Simulation summary

According to r2SCAN, Al on Ti's site in TiSi2 (Cmcm) has a relaxation volume (216-site supercell) of 2.7 Å³, a distance from the defect atom to the nearest Si atom of 2.59 Å and a Bader charge of the Al defect atom of 2.09 e.

According to PBEsol, substitutional indium in Cu (remark: this method missed its lab check) has a relaxation volume of 9.4 Å³, a slope of the formation energy with tensile biaxial strain in the (111) plane of -127 meV/% and a slope of the formation energy with tensile strain under uniaxial stress along [100] of -17 meV/%.

At the HSE06 level, bismuth replacing zirconium in monoclinic ZrO2 (in its lowest form at each charge) (remark: not checked against measurements) shows a relaxation volume (charge -1, Fermi level at the valence band top) of 11.3 Å³, a relaxation volume (charge -1, Fermi level at the conduction band bottom) of 11.8 Å³, a slope of the formation energy with tensile biaxial strain in the (001) plane (charge -1, Fermi level at the valence band top) of -220 meV/% and a slope of the formation energy with tensile strain under uniaxial stress along [100] (charge -1, Fermi level at the valence band top) of -94 meV/%.

At the PBEsol level, a vacancy of Ta in theta-TaN (P-6m2) (remark: not checked against measurements) shows a relaxation volume of -3.8 Å³, a change in the total moment from the defect of 0.0 μB, a slope of the formation energy with tensile biaxial strain in the (001) plane of -23 meV/% and a slope of the formation energy with tensile strain under uniaxial stress along [100] of -8 meV/%.

According to r2SCAN (VASP), substitutional Si on the Ru site at the (111) intrinsic stacking fault in Ru (Fm-3m, No. 225) has a relaxation volume (far from the fault) of -0.8 Å³.

According to r2SCAN, beryllium replacing silicon in beta-SiC (in its lowest form at each charge) (remark: not checked against measurements) has a relaxation volume (charge -1, Fermi level at the valence band top) of -0.1 Å³, a relaxation volume (charge -1, Fermi level at the conduction band bottom) of 0.4 Å³, a slope of the formation energy with tensile biaxial strain in the (001) plane (charge -1, Fermi level at the valence band top) of 2 meV/%, a slope of the formation energy with tensile strain under uniaxial stress along [110] (charge -1, Fermi level at the valence band top, minimum over orientations) of -6 meV/% and a slope of the formation energy with tensile strain under uniaxial stress along [110] (charge -1, Fermi level at the valence band top, maximum over orientations) of 8 meV/%.

At the HSE06 level, a complex of fluorine replacing oxygen and phosphorus replacing silicon in alpha-quartz SiO2 (in its lowest form at each charge) (remark: energies and stresses disagree on it; not checked against measurements) shows a relaxation volume (charge -2, Fermi level at the valence band top) of 3.5 Å³ and a relaxation volume (charge -2, Fermi level at the conduction band bottom) of -30.1 Å³.

At the RPBE level, Nb on Al's site in L12 Al3Sc (Pm-3m) (remark: not checked against measurements) shows a relaxation volume of 7.6 Å³, a slope of the formation energy with tensile biaxial strain in the (001) plane (minimum over orientations) of -84 meV/%, a slope of the formation energy with tensile biaxial strain in the (001) plane (maximum over orientations) of -16 meV/%, a slope of the formation energy with tensile strain under uniaxial stress along [100] (minimum over orientations) of -63 meV/% and a slope of the formation energy with tensile strain under uniaxial stress along [100] (maximum over orientations) of -7 meV/%.

At the RPBE level, Sb on Ag's site in Ag (Fm-3m) (remark: the same calculation in PBEsol missed its lab check) shows a relaxation volume of 7.5 Å³, a slope of the formation energy with tensile biaxial strain in the (111) plane of -40 meV/% and a slope of the formation energy with tensile strain under uniaxial stress along [100] of -6 meV/%.

According to DD-r2SCAN, a complex of boron replacing aluminum and lithium replacing aluminum in AlN (in its lowest form at each charge) (remark: not checked against measurements) has a relaxation volume (charge -2, Fermi level at the valence band top) of -5.9 Å³, a relaxation volume (charge -2, Fermi level at the conduction band bottom) of -19.9 Å³, a slope of the formation energy with tensile biaxial strain in the (001) plane (charge -2, Fermi level at the valence band top) of -132 meV/%, a slope of the formation energy with tensile strain under uniaxial stress along [100] (charge -2, Fermi level at the valence band top, minimum over orientations) of -72 meV/% and a slope of the formation energy with tensile strain under uniaxial stress along [100] (charge -2, Fermi level at the valence band top, maximum over orientations) of -28 meV/%.

At the HSE06 level, tantalum replacing gallium in GaN (in its lowest form at each charge) (remark: not checked against measurements) shows a relaxation volume (charge +2, Fermi level at the valence band top) of 6.7 Å³, a relaxation volume (charge +2, Fermi level at the conduction band bottom) of 18.9 Å³, a slope of the formation energy with tensile biaxial strain in the (001) plane (charge +2, Fermi level at the valence band top) of -206 meV/% and a slope of the formation energy with tensile strain under uniaxial stress along [100] (charge +2, Fermi level at the valence band top) of -70 meV/%.

According to RPBE, a complex of substitutional silver and a vacancy in Ir (in the lowest form on its migration path) (remark: the same calculation in PBEsol missed its lab check) has a relaxation volume of -2.5 Å³.

At the HSE06 level, silver replacing aluminum in α-Al2O3 (R-3c, No. 167) (in its lowest form at each charge) (remark: not checked against measurements) shows a relaxation volume (charge 0) of 9.1 Å³.

At the r2SCAN level, tungsten replacing molybdenum in C11b MoSi2 (remark: not checked against measurements) shows a relaxation volume of 0.2 Å³, a slope of the formation energy with tensile biaxial strain in the (001) plane of -8 meV/% and a slope of the formation energy with tensile strain under uniaxial stress along [100] of -3 meV/%.

At the DD-r2SCAN level, a complex of fluorine replacing oxygen and nitrogen replacing oxygen in InGaZnO4 (P2/m, No. 10) (with its cations ordered, in its lowest form at each charge) (remark: the pair may not be bound; not checked against measurements) shows a relaxation volume (charge +3, Fermi level at the valence band top) of 18.1 Å³ and a relaxation volume (charge +3, Fermi level at the conduction band bottom) of 29.2 Å³.

According to HSE06, a complex of silicon replacing zinc and a zinc monovacancy in ZnO (in the lowest form on its migration path) (remark: a rival form or path lies close; not checked against measurements) has a relaxation volume (charge 0) of -2.2 Å³.

According to r2SCAN, B_i migration in RuAl (Pm-3m, No. 221) (at the highest saddle for diffusion in three dimensions, B next to 4 Ru and 1 Al) (remark: rough, from a coarse k-mesh) has a relaxation volume of 11.2 Å³.

At the r2SCAN level, tungsten replacing aluminum in RhAl (Pm-3m, No. 221) shows a relaxation volume (216-site supercell) of 7.1 Å³, a distance from the defect atom to the nearest Rh atom of 2.59 Å and a Bader charge of the W defect atom of 0.99 e.

At the HSE06 level, rhenium replacing hafnium in m-HfO2 (in its lowest form at each charge) (remark: not checked against measurements) shows a relaxation volume (charge +1, Fermi level at the valence band top) of -5.4 Å³ and a relaxation volume (charge +1, Fermi level at the conduction band bottom) of -5.4 Å³.

At the r2SCAN level, V_Os migration in Os (P63/mmc, No. 194) (self-diffusion) shows a relaxation volume (in the lowest state) of -4.1 Å³ and a relaxation volume (at the transition state) of -0.8 Å³.

According to DD-r2SCAN, fluorine replacing oxygen in Si2N2O (Cmc21, No. 36) (in its lowest form at each charge) (remark: not checked against measurements) has a relaxation volume (charge +1, Fermi level at the valence band top) of -1.2 Å³, a relaxation volume (charge +1, Fermi level at the conduction band bottom) of 8.9 Å³, a slope of the formation energy with tensile biaxial strain in the (001) plane (charge +1, Fermi level at the valence band top) of 42 meV/% and a slope of the formation energy with tensile strain under uniaxial stress along [100] (charge +1, Fermi level at the valence band top) of 58 meV/%.

According to r2SCAN, palladium replacing silicon in NiSi (Pnma, No. 62) has a relaxation volume (192-site supercell) of 3.3 Å³, a distance from the defect atom to the nearest Ni atom of 2.49 Å, a displacement of the Pd defect atom from the center of its site of 0.13 Å and a Bader charge of the Pd defect atom of -0.40 e.

At the r2SCAN (VASP) level, substitutional Cd on the Au site at the (111) intrinsic stacking fault in Au (Fm-3m, No. 225) shows a relaxation volume (far from the fault) of 2.0 Å³.

At the r2SCAN level, a complex of substitutional aluminum and substitutional gallium in Si (in its lowest form at each charge) (remark: the pair may not be bound) shows a relaxation volume (charge -2, Fermi level at the valence band top) of 7.8 Å³, a relaxation volume (charge -2, Fermi level at the conduction band bottom) of 13.5 Å³, a slope of the formation energy with tensile biaxial strain in the (001) plane (charge -2, Fermi level at the valence band top) of -60 meV/%, a slope of the formation energy with tensile strain under uniaxial stress along [110] (charge -2, Fermi level at the valence band top, minimum over orientations) of -29 meV/% and a slope of the formation energy with tensile strain under uniaxial stress along [110] (charge -2, Fermi level at the valence band top, maximum over orientations) of -27 meV/%.